ZnCu₂Ag₁₂ (Immm) was studied in r²SCAN+rVV10 (remark: doubtful: it includes the strain energy of another functional's geometry), where its excess enthalpy over a mechanical mixture of Immm CuAg₄ and Immm ZnAg₄ equals -2.970 meV/atom.